Simulation summary

## trigonal Bi₂Se in P3̄m1, No. 164, biaxial ε_∥ = +0.5%, (0001) plane
r²SCAN+D3(BJ) results
strain along the (0001) plane normal: -0.508 %

## tetragonal KLaHf₂O₆ in P4/mmm, No. 123
DFT (PBE) results
formation energy per atom: -3.24 eV atom⁻¹